Simulation summary

r²SCAN predicts that a neutral Se monovacancy (site 8 of 9) in Hf4TaSSe9 in P1 (30-atom simulation cell, with respect to the elemental phases) (remark: doubtful: it includes the strain energy of another functional's geometry) has an energy of formation of 2.61 eV.
r2SCAN+SOC predicts that a neutral Cu interstitial in WP2 in C2/m (36-atom cell, P-rich) (remark: doubtful: it includes the strain energy of another functional's geometry) has an energy of formation of 2.29 eV.
r²SCAN predicts that a neutral Sr-on-Ba antisite in Li2BaSrSb2 in P-3m1 (24-atom simulation cell, with respect to the elemental phases) has an energy of formation of 0.16 eV.
LDA gives a neutral N monovacancy (next to 3 Al and 1 Y) in YGaAl6N8 in P-42m (32-atom simulation cell, with respect to the elemental phases) (remark: doubtful: it includes the strain energy of another functional's geometry) an energy of formation of 5.39 eV.